## hexagonal PtNi$_{2}$Cu$_{3}$ in P$\bar{6}$m2, (11$\bar{2}$0) surface plane, 3.9 Å slab
DFT (r2SCAN) results
surface energy σ: 1.96 J m-2

## triclinic Sc$_{8}$Hf$_{2}$Zr in P$\bar{1}$, (1 0 0) surface plane, 15.8 Å slab
hybrid DFT (HSE06) results
remark: doubtful: it includes the strain energy of another functional's geometry
surface energy σ: 1.22 J m-2

## hexagonal Ta$_{2}$PdAl$_{3}$ in P6$_{3}$/mmc, (10$\bar{1}$0) surface plane, 8.9 Å slab
EAM (force field) results
surface energy σ: 1.32 J m-2

## hexagonal Ba$_{4}$Rh$_{2}$AuZn in P$\bar{6}$m2, (11$\bar{2}$0) surface plane, 9.0 Å slab
DFT-PBEsol results
surface energy σ: 0.55 J m-2

## cubic TiTaFeCo in F$\bar{4}$3m, (1 1 0) surface plane, 4.2 Å slab
vdW-DF2 results
remark: doubtful: it includes the strain energy of another functional's geometry
surface energy σ: 1.91 J m-2

## tetragonal MnAlSi in P4/nmm, (0 0 1) surface plane, 5.7 Å slab
DFT-PBEsol results
surface energy σ: 1.77 J m-2

## SrZnIn2Sn in I4mm, (100) surface, 9.5 Å film
DFT (r2SCAN) results
surface energy σ: 0.57 J m-2

## H2InPO5 in P-1, (001) surface, 13.0 Å film
WC results
remark: doubtful: it includes the strain energy of another functional's geometry
surface energy σ: 0.47 J m-2

## orthorhombic MgRhSi$_{2}$ in Cmcm, (0 1 0) surface plane, 4.5 Å slab
DFT (r2SCAN) results
surface energy σ: 1.34 J m-2

## Ti2Co7 in Fmmm, (001) surface, 17.4 Å film
DFT-PBEsol results
surface energy σ: 2.66 J m-2

## trigonal Mo$_{2}$CoNi$_{2}$Si$_{4}$ in P$\bar{3}$m1, (10$\bar{1}$0) surface plane, 6.5 Å slab
DFT-PBEsol results
surface energy σ: 2.05 J m-2

## okayamalite (Ca$_{2}$B$_{2}$SiO$_{7}$), (1 0 0) surface plane, 7.1 Å slab
DFT (r2SCAN) results
surface energy σ: 0.93 J m-2